{"compound": "an extra Ru atom in amorphous SnO2", "system": "charge +4, mean over cells", "method": "r²SCAN", "remark": "a learned potential made the glass; charge or spin leaves the guest in some cells; an electronic state is unsure; a saddle is unconfirmed", "Bader charge on the ruthenium (Ru) atom at the migration transition state [e]": 1.87, "M_tot (migration transition state) [μB]": 3, "distance from Ru to its nearest atom at the transition state of migration [Å]": 1.73, "distortion energy of the amorphous matrix at the saddle point for migration [eV]": 12.76}